Task: estimate the r2SCAN on r2SCAN+rVV10 geometries result for a C atom (in C7H12HfN; bonded to 3 H and N; C-N 1.46 Å) of the adsorbed product of the step O-Hf(C5H5)(NMe2)2* + H2 → O-HfH(C5H5)(NMe2)* + HNMe2 (earlier: HfCp(NMe2)3 binds at O-H and loses NMe2 as HNMe2) on α-cristobalite SiO2(101) with 4.9 single silanols per nm² (coverage 0.61 per nm²) (remark: the product may have lower forms).
Answer: Q_Bader of C (ground state) 0.28 e, C Bader charge (core-hole state, incl. hole charge) -0.79 e and Bader electron gain ΔN of the adsorbate in response to core ionization (overestimates the transferred charge) 0.11